DFT results

1. Ge₂NbMo₂Te₅ [I4̄2m]: r²SCAN+rVV10 magnetic moment 0.0 μB per atom
2. NbAg₈P₇N₁₆ [C2]: r²SCANh magnetic moment 0.0 μB per atom
3. Al₃YTe₆ [P3̄1c]: r²SCAN+rVV10 magnetic moment 0.0 μB per atom
4. Os₃CoY₂Si₄ [P4₂/mcm]: r2SCAN magnetic moment 0.0 μB per atom
5. Rh₅Si₃ [Pbam]: r2SCAN magnetic moment 0.0 μB per atom
6. Sn₇Al₁₆CdO₃₂ [Pm]: r²SCANh magnetic moment 0.0 μB per atom
7. GaTi4N3 [P63/mmc]: r2SCAN magnetic moment 0.0 μB per atom
8. Rb2Ca3Bi2O9 [R32]: r²SCAN0 magnetic moment 0.0 μB per atom
9. Bi₂PtRh [P3̄m1]: OFR2 magnetic moment 0.0 μB per atom
10. Nb₆Sc₂LiO₁₁ [P3̄m1]: r2SCAN magnetic moment 0.0 μB per atom
11. AlTlNaKF₆ [F4̄3m]: r2SCAN magnetic moment 0.0 μB per atom
12. strontium oxide [P3̄m1]: revTPSS magnetic moment 0.0 μB per atom